DFT results

According to r2SCAN+rVV10 with HSE06 band edges, a P-4m2 AlGaAs2(100) [zincblende (110)]/R-3m CuGaO2(01-12) junction has an E_v(AlGaAs2) - E_v(CuGaO2) of 0.81 eV and an E_c(AlGaAs2) - E_c(CuGaO2) of 0.12 eV.
According to r2SCAN+rVV10, an I-42d ZnSnSb2(110)/I-42d CuInTe2(110) junction (remark: not checked against measurements) has an E_v(ZnSnSb2) - E_v(CuInTe2) of 0.20 eV and an E_c(ZnSnSb2) - E_c(CuInTe2) of -0.03 eV.
According to r2SCAN+rVV10 with HSE06 band edges, P21/c GeS2(001) on P-421m BaS3(101) has an E_v(GeS2) - E_v(BaS3) of -2.04 eV and an E_c(GeS2) - E_c(BaS3) of -1.04 eV.
According to r2SCAN+rVV10 with HSE06 band edges, a Fddd RuGa2(001)/Fm-3m GeTe(111) junction has an E_v(RuGa2) - E_v(GeTe) of 0.33 eV and an E_c(RuGa2) - E_c(GeTe) of 0.64 eV.